Simulation summary

With r²SCAN, we obtain for Al1 In5 Rh6 in Cmmm, orthorhombic a minimum Rh–Al interatomic distance of 2.66 Å and a minimum Rh–In interatomic distance of 2.71 Å. Calculations on Ag1 Co1 F6 Ni1 in C2/c, monoclinic with r2SCAN+U yield a minimum Co–F interatomic distance of 1.93 Å, a minimum Ni–F interatomic distance of 2.00 Å and a minimum Ag–F interatomic distance of 2.40 Å. With r²SCAN, we obtain for Cu19 O41 Sr19 in Cmmm, orthorhombic a minimum Cu–O interatomic distance of 1.76 Å and a minimum Sr–O interatomic distance of 2.57 Å. Calculations on Cu5 Rh1 in Cmmm, orthorhombic with r²SCAN yield a Cu–Cu nearest-neighbor distance of 2.50 Å and a minimum Rh–Cu interatomic distance of 2.56 Å. With r2SCAN+U, we obtain for Ce1 Cl6 K1 Sr1 in P-31c, trigonal a minimum Ce–Cl interatomic distance of 2.78 Å, a minimum Sr–Cl interatomic distance of 2.90 Å and a minimum K–Cl interatomic distance of 3.18 Å. With r²SCAN, we obtain for Sc5CoRh2 in Pbam a minimum Sc–Co interatomic distance of 2.56 Å and a minimum Sc–Rh interatomic distance of 2.71 Å. Calculations on Ba2MgBi2 in Cmc21 with r2SCAN+rVV10 yield a minimum Mg–Bi interatomic distance of 2.95 Å and a minimum Ba–Bi interatomic distance of 3.44 Å. Calculations on Lu(BH4)3 in Fm-3c with r²SCAN yield a minimum B–H interatomic distance of 1.22 Å and a minimum Lu–H interatomic distance of 2.26 Å. With r²SCAN, we obtain for Al5 Ba1 Ir2 in Immm, orthorhombic a minimum Ir–Al interatomic distance of 2.34 Å and a minimum Ba–Al interatomic distance of 3.62 Å. Calculations on Ni5 Si3 Yb1 in Pnma, orthorhombic with r²SCAN yield a minimum Ni–Si interatomic distance of 2.24 Å and a minimum Yb–Si interatomic distance of 2.87 Å. With r²SCAN, we obtain for Au4 Ca3 Sr3 in Amm2, orthorhombic an Au–Au nearest-neighbor distance of 2.98 Å, a minimum Ca–Au interatomic distance of 3.11 Å and a minimum Sr–Au interatomic distance of 3.26 Å. Calculations on ThH2Se in Pmmn with r²SCAN yield a minimum Th–H interatomic distance of 2.29 Å and a minimum H–Se interatomic distance of 2.77 Å. With r²SCAN, we obtain for Cu1 Mg6 Pd10 in P-31m, trigonal a minimum Mg–Pd interatomic distance of 2.58 Å, a minimum Pd–Cu interatomic distance of 2.63 Å and a Pd–Pd nearest-neighbor distance of 2.69 Å. Calculations on Ac1 Fr1 O2 in P6_3/mmc, hexagonal with r²SCAN yield a minimum Ac–O interatomic distance of 2.57 Å and a minimum Fr–O interatomic distance of 3.25 Å. With r²SCAN, we obtain for Ag8 Ge1 S6 in Pmn2_1, orthorhombic a minimum Ge–S interatomic distance of 2.22 Å and a minimum Ag–S interatomic distance of 2.46 Å. With r²SCAN, we obtain for Ba1 Pd1 in Cmcm, orthorhombic a Pd–Pd nearest-neighbor distance of 2.85 Å and a minimum Ba–Pd interatomic distance of 3.30 Å. With r2SCAN+rVV10, we obtain for C20H16Cd2N10O16 in P-1 a minimum O–H interatomic distance of 0.97 Å, a minimum C–H interatomic distance of 1.08 Å, a minimum O–N interatomic distance of 1.23 Å, a minimum C–O interatomic distance of 1.25 Å, a minimum C–N interatomic distance of 1.32 Å and a C–C nearest-neighbor distance of 1.38 Å. With r2SCAN+rVV10, we obtain for C14H13PS in P21 a minimum C–H interatomic distance of 1.08 Å, a C–C nearest-neighbor distance of 1.39 Å, a minimum C–P interatomic distance of 1.80 Å and a minimum P–S interatomic distance of 1.96 Å. Calculations on Bi1 O13 P3 Sr4 in P2_1/m, monoclinic with r²SCAN yield a minimum P–O interatomic distance of 1.53 Å, a minimum Bi–O interatomic distance of 2.02 Å and a minimum Sr–O interatomic distance of 2.43 Å. With r2SCAN+rVV10, we obtain for TlIn2UBr8 in P2/m a minimum U–Br interatomic distance of 2.78 Å, a minimum In–Br interatomic distance of 2.86 Å and a minimum Tl–Br interatomic distance of 3.21 Å. Calculations on Pt2 Sc1 Y2 in P4/mbm, tetragonal with r²SCAN yield a minimum Sc–Pt interatomic distance of 2.86 Å and a minimum Y–Pt interatomic distance of 2.89 Å. Calculations on Ag5 Ba1 Ca4 in P4/mmm, tetragonal with r²SCAN yield a minimum Ca–Ag interatomic distance of 3.14 Å and a minimum Ba–Ag interatomic distance of 3.53 Å. With r²SCAN, we obtain for Au1 Ga1 La6 in I4/mmm, tetragonal a minimum La–Au interatomic distance of 3.26 Å, a minimum La–Ga interatomic distance of 3.26 Å and a La–La nearest-neighbor distance of 3.34 Å. Calculations on Cu1 Fe1 Ir1 O6 in C2/c, monoclinic with r2SCAN+U yield a minimum Fe–O interatomic distance of 1.88 Å, a minimum Ir–O interatomic distance of 1.91 Å and a minimum Cu–O interatomic distance of 1.94 Å. With r²SCAN, we obtain for Mn3PdN antiperovskite a minimum Mn–N interatomic distance of 1.99 Å and a minimum Mn–Pd interatomic distance of 2.81 Å. With r²SCAN, we obtain for Co1 Ni4 Pt3 in C2/m, monoclinic a minimum Co–Ni interatomic distance of 2.51 Å and a minimum Ni–Pt interatomic distance of 2.56 Å. With r2SCAN+U+rVV10, we obtain for AgMnBr6 in C2/m a minimum Mn–Br interatomic distance of 2.44 Å and a minimum Ag–Br interatomic distance of 2.51 Å. Calculations on Be1 O4 Rb2 Si1 in Fddd, orthorhombic with r²SCAN yield a minimum Si–O interatomic distance of 1.64 Å, a minimum Be–O interatomic distance of 1.65 Å and a minimum Rb–O interatomic distance of 2.99 Å. With r2SCAN+rVV10, we obtain for CsLiB2Br8 in R-3 a minimum B–Br interatomic distance of 2.02 Å, a minimum Li–Br interatomic distance of 2.78 Å and a minimum Cs–Br interatomic distance of 3.71 Å. With r²SCAN, we obtain for Ga1 Ir4 Sc3 in Pmmm, orthorhombic a minimum Ir–Ga interatomic distance of 2.67 Å and a minimum Sc–Ir interatomic distance of 2.69 Å. Calculations on Mn1 Nd1 Rb1 Te3 in Cmcm, orthorhombic with r2SCAN+rVV10 yield a minimum Mn–Te interatomic distance of 2.70 Å, a minimum Nd–Te interatomic distance of 3.16 Å and a minimum Rb–Te interatomic distance of 3.65 Å. Calculations on Ag1 Al2 Ir2 Ni1 Ti2 in P-4m2, tetragonal with r²SCAN yield a minimum Ti–Ir interatomic distance of 2.62 Å, a minimum Ti–Ni interatomic distance of 2.62 Å, a minimum Ir–Al interatomic distance of 2.63 Å, a minimum Ni–Al interatomic distance of 2.63 Å and a minimum Ag–Al interatomic distance of 2.68 Å.